| compound | symmetry | case | method | remark | result |
|---|---|---|---|---|---|
| defect chalcopyrite zinc indium selenide | - | - | DFT (r2SCAN) | - | harmonic average of the effective mass of holes over crystal directions 0.319 m₀ |
| AlGa3P3As | #8 | (010) biaxial strain, ε = -1.5% | GLLB-SC | - | harmonic average of the effective mass of holes over crystal directions 0.245 m₀ |
| Ti3ZrO8 | #1 | +1% biaxial (001) strain at constant perpendicular cell length | GFN1-xTB (tight binding) | doubtful: it relaxed to a cell whose proportions differ from the given one's by over 8% | harmonic average of the effective mass of holes over crystal directions 1.509 m₀; strain energy per atom 1.170 meV/atom; half-trace of the in-plane stress tensor (compression negative) 1.459 GPa |
| SnTiPb2O6 | #99 | - | TPSS | - | harmonic average of the effective mass of holes over crystal directions 0.647 m₀ |